Li2PdH4 (space group I4/mmm) | DFT-PBE | volume 9.5 Å³/atom
In4GaAlP6 (space group P3m1) | PET-MAD-S 1.6 (machine-learned potential) (remark: without LO-TO splitting) | highest zone-center phonon 442 cm-1
PbCrSi (space group C2) | SCAN | calculated band gap 0.00 eV
TiSiO4 (space group F-43m) | DFT-PBE (remark: without LO-TO splitting) | highest zone-center phonon 1053 cm-1